Calculated properties

At the RPBE on r2SCAN+rVV10 geometries level, one W atom on free-standing monolayer 1H-MoS2 with O in place of one S of the upper face (remark: not checked against measurements; the atom pulls one of the sheet's from its place; assumes that the spin changes freely; a lower state that displaces an atom of the sheet isn't counted) shows a penetration barrier through the sheet from the most stable site of 3.64 eV.